Computed values

| crystal | case | theory | remark | result |
|---|---|---|---|---|
| Cl-terminated Si(100)-(2×1) (one Cl per dimer atom) | C atom (in C3H6O2; bonded to 2 O and C, and to Si of the surface) of reacted EtCOOH (inserted into a surface Si-Si bond), at a coverage of 0.85/nm² | r2SCAN ΔSCF on r2SCAN+rVV10 geometries | not checked against measurements; other products may be lower | core-level C 1s binding-energy shift (relative to C bonded to 2 O and C in gaseous EtCOOH) -2.55 eV; initial-state part of the C 1s shift (relative to C bonded to 2 O and C in gaseous EtCOOH) 0.45 eV; final-state (screening) part of the C 1s shift (relative to C bonded to 2 O and C in gaseous EtCOOH) -3.00 eV |
| (2×2) phase of fcc-site O on Ir(111) at 1/4 ML coverage | C atom (in C6H15O3Si; bonded to 2 H, O and C; C-O 1.42 Å, C-C 1.51 Å; one of 2 alike) of reacted Si(OEt)4 (split into C6H15O3Si (on Ir and O) and C2H5O (on Ir)), at a coverage of 0.98/nm² | PBEsol ΔSCF on r2SCAN+rVV10 geometries | not checked against measurements; other products may be lower | core-level C 1s binding-energy shift (relative to C bonded to 2 H, O and C in gaseous Si(OEt)4, after adding the adsorbate-free surface's work function) -0.67 eV |
| bare (001) surface of monoclinic HfO$_{2}$ | C atom (in CH3; bonded to 3 H, and to Hf of the surface) of reacted AlMe3 (split into C2H6Al (on Hf and O) and CH3 (on Hf)), at a coverage of 0.95/nm² | HSE06 ΔSCF on r2SCAN+rVV10 geometries | not checked against measurements; the surface is metastable, as it has a lower form; other products may be lower | core-level C 1s binding-energy shift (relative to C bonded to 3 H and Al in gaseous AlMe3) -1.18 eV |
| β-Si$_{3}$N$_{4}$(0001) (6.0 NH$_{2}$/nm², 6.0 NH/nm²) | C atom (bonded to 3 H and N; one of 6 alike) of intact adsorbed Al(NMe2)3, at a coverage of 0.67/nm² | HSE06 ΔSCF on r2SCAN+rVV10 geometries | not checked against measurements | core-level C 1s binding-energy shift (relative to C bonded to 3 H and N in gaseous Al(NMe2)3) -2.08 eV |
| (110) surface of molybdenum with a 2×1 superstructure of oxygen in threefold hollows at half-monolayer coverage | C atom (in C2H5; bonded to 3 H and C) of reacted GaEt3 (split into C4H10Ga (on O) and C2H5 (on Mo)), at a coverage of 0.89/nm² | r2SCAN ΔSCF on r2SCAN+rVV10 geometries | not checked against measurements; other products may be lower | core-level C 1s binding-energy shift (relative to C bonded to 3 H and C in gaseous GaEt3, after adding the adsorbate-free surface's work function) -0.98 eV; initial-state part of the C 1s shift (relative to C bonded to 3 H and C in gaseous GaEt3, after adding the adsorbate-free surface's work function) 1.31 eV; final-state (screening) part of the C 1s shift (relative to C bonded to 3 H and C in gaseous GaEt3, after adding the adsorbate-free surface's work function) -2.29 eV |
| a-Al$_{2}$O$_{3}$ (7.2 OH/nm²) | C atom (bonded to 3 H and C) of intact adsorbed HNEtMe, at a coverage of 0.90/nm² | HSE06 ΔSCF on r2SCAN+rVV10 geometries | not checked against measurements; one small patch, and a learned potential made the glass; the surface is metastable, as it has a lower form | core-level C 1s binding-energy shift (relative to C bonded to 3 H and C in gaseous HNEtMe) 0.06 eV |
| bare Ru(0001) | C atom (in C8H10O2Ru; bonded to 3 H and C; one of 2 alike) of the adsorbed product of the step Ru(dmbd)(CO)3 → Ru(dmbd)(CO)2* + CO* (dmbd = 2,3-dimethylbutadiene), coverage 0.99 per nm² | PBEsol ΔSCF on r2SCAN+rVV10 geometries | not checked against measurements; the product may have lower forms; a charge-transfer final state, so the main line may lie higher | core-level C 1s binding-energy shift (relative to C bonded to 3 H and C in gaseous Ru(dmbd)(CO)3, after adding the adsorbate-free surface's work function) -1.23 eV |
| bare Cu(111) | C atom (bonded to H and 2 C, and to Cu of the surface; one of 2 alike) of intact adsorbed benzaldehyde, coverage 1.14 per nm² | RPBE ΔSCF on r2SCAN+rVV10 geometries | not checked against measurements | core-level C 1s binding-energy shift (relative to C bonded to H and 2 C in gaseous benzaldehyde, 1.38 and 1.39 Å from its heavy neighbours, after adding the adsorbate-free surface's work function) -1.58 eV |
| bare C54-phase TiSi$_{2}$(001) | C atom (bonded to H and 2 O, and to Si of the surface) of intact adsorbed HCOOH, at a coverage of 0.64/nm² | RPBE ΔSCF on r2SCAN+rVV10 geometries | not checked against measurements; the thin slab distorts; the surface is metastable, as it has a lower form | core-level C 1s binding-energy shift (relative to C bonded to H and 2 O in gaseous HCOOH, after adding the adsorbate-free surface's work function) -4.72 eV |
| dried amorphous SiO2, with strained, exposed Si and 1.4 free OH per nm² | C atom (bonded to 3 H and C) of intact adsorbed SiMe3(OEt), coverage 0.69 per nm² | r2SCAN ΔSCF on r2SCAN+rVV10 geometries | not checked against measurements; one small patch, and a learned potential made the glass; the surface is metastable, as it has a lower form | core-level C 1s binding-energy shift (relative to C bonded to 3 H and C in gaseous SiMe3(OEt)) 0.54 eV; initial-state part of the C 1s shift (relative to C bonded to 3 H and C in gaseous SiMe3(OEt)) 1.35 eV; final-state (screening) part of the C 1s shift (relative to C bonded to 3 H and C in gaseous SiMe3(OEt)) -0.81 eV |
| (2×1)-reconstructed Si$_{0.5}$Ge$_{0.5}$(100) with each dimer atom capped by a single H | C atom (in C5H9O2; bonded to H, O and 2 C) of reacted acetylacetone (enol) (turned into C5H9O2 (with H from the slab, on Si)), at a coverage of 0.82/nm² | r2SCAN ΔSCF on r2SCAN+rVV10 geometries | not checked against measurements; one random arrangement of the alloy; other products may be lower | core-level C 1s binding-energy shift (relative to C bonded to O and 2 C in gaseous Hacac, 1.31, 1.38 and 1.49 Å from its heavy neighbours) -1.92 eV; initial-state part of the C 1s shift (relative to C bonded to O and 2 C in gaseous Hacac, 1.31, 1.38 and 1.49 Å from its heavy neighbours) -0.43 eV; final-state (screening) part of the C 1s shift (relative to C bonded to O and 2 C in gaseous Hacac, 1.31, 1.38 and 1.49 Å from its heavy neighbours) -1.49 eV |
| clean W(110) surface | C atom (bonded to 3 H and Si, and to W of the surface) of intact adsorbed SiMe3(NHSiMe3), at a coverage of 0.88/nm² | r2SCAN ΔSCF on r2SCAN+rVV10 geometries | not checked against measurements; at best metastable, as a reacted form is lower | core-level C 1s binding-energy shift (relative to C bonded to 3 H and Si in gaseous SiMe3(NHSiMe3), after adding the adsorbate-free surface's work function) -0.81 eV; initial-state part of the C 1s shift (relative to C bonded to 3 H and Si in gaseous SiMe3(NHSiMe3), after adding the adsorbate-free surface's work function) 2.00 eV; final-state (screening) part of the C 1s shift (relative to C bonded to 3 H and Si in gaseous SiMe3(NHSiMe3), after adding the adsorbate-free surface's work function) -2.81 eV |
| SiO$_{2}$/4H-SiC(11-20) | C atom (bonded to 4 Si at 1.86 to 1.88 Å; 3.1 Å from the defect's centre; 5.3 Å into the 4H-SiC from the interface) at a C vacancy (charge 0; 3.8 Å into the 4H-SiC from the interface) in a stack | r2SCAN ΔSCF on HSE06 geometries | atoms' shifts narrowly missed their lab check; one small model of the interface | core-level C 1s binding-energy shift (relative to the same atom without the defect) -0.18 eV |
| bare a-InGaZnO$_{4}$ surface | C atom (bonded to 3 H and C) of intact adsorbed Pt(MeCp)Me3, at a coverage of 0.86/nm² | PBEsol ΔSCF on r2SCAN+rVV10 geometries | not checked against measurements; one small patch, and a learned potential made the glass | core-level C 1s binding-energy shift (relative to C bonded to 3 H and C in gaseous Pt(MeCp)Me3) 0.18 eV |
| 4H-SiC | substitutional Mo impurity at the Si site ($\mathrm{Mo_{Si}}$), 4H polytype, charge +2, on the Si site with 4 C at 1.89 to 1.90 Å, atom: C with 3 Si at 1.93 to 1.94 Å and 1 Mo at 1.94 Å, 1.9 Å from the defect | PBEsol ΔSCF on r2SCAN geometries | such values missed their lab check | core-level C 1s binding-energy shift (relative to the same site in the perfect crystal) 1.22 eV; core-level C 1s binding-energy shift (relative to the mean over C's sites in the perfect crystal) 1.20 eV |
| TiN(111), with a full layer of O in the places of the next N, and H on one O in three | C atom (in C2H8N, which has no bond to the surface; bonded to 3 H and N; one of 2 alike) of reacted HNMe2 (turned into C2H8N (with H from the slab, with no bond to the surface)), coverage 1.08 per nm² | RPBE ΔSCF on r2SCAN+rVV10 geometries | not checked against measurements; an idealized termination; other products may be lower; the hole is probably overscreened in this small cell; a charge-transfer final state, so the main line may lie higher | core-level C 1s binding-energy shift (relative to C bonded to 3 H and N in gaseous HNMe2, after adding the adsorbate-free surface's work function) -0.37 eV |
| clean Rh(111) surface | C atom (in C2H5S; bonded to 3 H and C) of reacted EtSH (split into C2H5S (on Rh) and H (on Rh)), at a coverage of 1.01/nm² | PBEsol ΔSCF on r2SCAN+rVV10 geometries | not checked against measurements; other products may be lower | core-level C 1s binding-energy shift (relative to C bonded to 3 H and C in gaseous EtSH, after adding the adsorbate-free surface's work function) -0.83 eV |
| clean RuAl(110) | C atom (in C14H17Ru; bonded to H and 2 C, and to Ru of the surface) of reacted Ru(EtCp)2 (split into C14H17Ru (on Al and Ru) and H (on Ru)), at a coverage of 1.00/nm² | PBEsol ΔSCF on r2SCAN+rVV10 geometries | not checked against measurements; other products may be lower | core-level C 1s binding-energy shift (relative to C bonded to H, 2 C and Ru in gaseous Ru(EtCp)2, 1.43, 1.43 and 2.18 Å from its heavy neighbours, after adding the adsorbate-free surface's work function) -1.24 eV |
| clean GaAs(110) | C atom (in C2H5Zn; bonded to 2 H, C and Zn) of reacted ZnEt2 (split into C2H5Zn (on As) and C2H5 (on Ga)), at a coverage of 0.74/nm² | r2SCAN ΔSCF on r2SCAN+rVV10 geometries | not checked against measurements; other products may be lower | core-level C 1s binding-energy shift (relative to C bonded to 2 H, C and Zn in gaseous ZnEt2) -0.83 eV; initial-state part of the C 1s shift (relative to C bonded to 2 H, C and Zn in gaseous ZnEt2) 1.07 eV; final-state (screening) part of the C 1s shift (relative to C bonded to 2 H, C and Zn in gaseous ZnEt2) -1.90 eV |
| clean, distorted cubic TaN(100) surface | C atom (bonded to H and 2 C, and to Ta of the surface) of intact adsorbed acetylacetone (enol), at a coverage of 0.65/nm² | PBEsol ΔSCF on r2SCAN+rVV10 geometries | not checked against measurements; the thin slab distorts; the surface is metastable, as it has a lower form; the slab is probably too thin, so it may be 0.4 eV off; at best metastable, as a reacted form is lower | core-level C 1s binding-energy shift (relative to C bonded to H and 2 C in gaseous Hacac, after adding the adsorbate-free surface's work function) -1.98 eV |
| uncovered (111) face of CoSi$_{2}$ with a terminal silicon–cobalt–silicon trilayer | C atom (bonded to 2 H, C and S) of intact adsorbed BuSH, at a coverage of 0.91/nm² | PBEsol ΔSCF on r2SCAN+rVV10 geometries | not checked against measurements | core-level C 1s binding-energy shift (relative to C bonded to 2 H, C and S in gaseous BuSH, after adding the adsorbate-free surface's work function) -1.36 eV |